{"compound": "Mo(CO)6/GaN(0001) with OH and H2O on the top-layer Ga atoms in a 3:1 ratio", "system": "undissociated, 0.95 molecules/nm²", "method": "r2SCAN+rVV10", "remark": "the slab has an unscreened polarization field; the surface is metastable, as it has a lower form", "closest-contact distance between adsorbate O and surface H atoms not bonded to each other [Å]": 2.46}